Calculated properties

KAlMo2O8 (P-3m1) was studied in PBEsol, where its computed energy band gap equals 3.9 eV.

Within PET-MAD-S 1.6 (machine-learned potential), the (110) surface of TaTiC2 (No. 123) (d_slab = 4.4 Å) is found to have a surface energy per unit area of 2.0 J/m2.

Sn2SiGeO8 (No. 1) was studied in PBE+D3, where its ΔH_f equals -1.6 eV/atom.

Within GFN1-xTB (tight binding), SnGeCSi5 (Amm2) (remark: doubtful: it relaxed to a cell whose proportions differ from the given one's by over 8%) is found to have an atomic volume of 20 Å3/atom.